First-principles data

* GaInPAs(11-20) surface (R3m, No. 160), film thickness 4.1 Å: HSE06@PBE valence band maximum below the vacuum level 5.7 eV
* NbTaK2O6 (R3m, No. 160), Zr replacing Nb (Zr_Nb), substitution level 1/4: SevenNet-0+D3(BJ) (machine-learned potential) substitution energy E_sub -0.7 eV
* SnSi4C3Ge2 (Cm), B substituting for Si (site 4 of 4), 1 in 12: PBE+D3(BJ) (remark: doubtful: it includes the strain energy of another functional's geometry) substitution energy E_sub -1.0 eV
* gold, film with its surfaces parallel to the (111) planes, around 7 angstroms thick, outermost gold swapped out for palladium: MS2 (remark: doubtful) DOS within ~0.2 eV of E_F 1.277 states/eV per atom
* BiAgO2 (C2/m, No. 12): HSE06 calculated smallest valence-to-conduction band gap at the same k-point 2.921 eV
* CoFe4(110) surface (I4/m, No. 87), film thickness 4.5 Å: GGA-PBE net spin moment 2.6 μB per atom
* lead chloride (Fm-3m, No. 225): GGA-PBEsol a 6.913 angstrom, crystal density 5.590 g cm⁻³, average nearest-neighbor distance 2.994 angstrom, minimum nearest-neighbour distance 2.994 angstrom; vs experimental value: PbCl2 (Pnma): density 5.85 g/cm³ (specific gravity)
* Sn3TiS6Se2 (Cm, No. 8), Br replacing Se (Br_Se) (next to 2 Sn and 1 Ti), substitution level 1/4: GGA-PBEsol calculated largest E_g near the Fermi energy 0.359 eV, calculated HOMO-LUMO energy gap ΔE_HL 0.000 eV
* SnGeTe2(010) surface (Cm, No. 8), film thickness 8.6 Å: HSE06@PBE electron affinity χ 3.8 eV
* TiSc2SiO7(010) surface (Cm, No. 8), film thickness 4.4 Å: GGA-PBE γ_surf 1.3 J/m²
* GaInNSb(11-20) surface (R3m, No. 160), film thickness 7.7 Å: GGA-PBEsol valence band maximum below the vacuum level 4.5 eV
* Al2GaBN4 (Aem2, No. 39), neutral interstitial N (N_i), 32-atom host supercell, chemical potentials taken from the elemental phases: SevenNet-0+D3(BJ) (machine-learned potential) E_f 3.2 eV
* Ta2AsP(010) surface (Imm2, No. 44), film thickness 10.2 Å: PET-MAD-S 1.6 (machine-learned potential) γ_surf 2.7 J/m²
* MoWSeSTe2, two-dimensional (2D) nanosheet: HSE06@PBE (remark: doubtful) electron affinity χ 4.0 eV
* fluorite calcium fluoride(111) surface, film thickness 6.2 Å: GGA-PBE valence band maximum below the vacuum level 7.6 eV; vs experimental value: CaF2 (Fm-3m): ionisation energy 11.96 eV (printed as work function, counted from valence band top)
* In4CdAs4S(11-20) surface (R3m, No. 160), film thickness 6.5 Å: r2SCAN+D3(BJ) electron affinity χ 4.3 eV
* potassium, film with its surfaces parallel to the (001) planes, ~8 Å thick: rSCAN work function Φ 2.2 eV
* K4IBr2Cl (I4/mmm, No. 139): r²SCAN speed of sound (shear waves, polycrystal) 1.757 km/s, elastic Debye temperature θ_D 182.3 K
* cesium hexafluorohafnate (P-3, No. 147), neutral Cs monovacancy (V_Cs), 27-atom supercell: r²SCAN net magnetic moment of the simulation cell (spin only) 1 Bohr magnetons, maximum local spin moment 0.101 Bohr magnetons
* Ca4As2Se (P-6m2, No. 187): PW91 (remark: doubtful) orientationally averaged effective hole mass (harmonic average) 0.444 m_0
* CdHgSe2 (P1), neutral Se vacancy (site 6 of 6), 24-atom cell, from the pure elements: GGA-PBEsol E_f 2.0 eV
* In2SeS, Sb substituting for Se in a sheet, 11.1% Sb: GGA-PBE net magnetic moment of the simulation cell (spin only) 0.998 Bohr magnetons, maximum local spin moment 0.483 Bohr magnetons
* Ga2Ni5FeN2 (I4/mmm, No. 139): GGA-PBE heat of formation -0.1 eV per atom
* silver chromium diselenide (R3m, No. 160), Cu replacing Ag (Cu_Ag), substitution level 1/7: GGA-PBEsol substitution energy E_sub 0.1 eV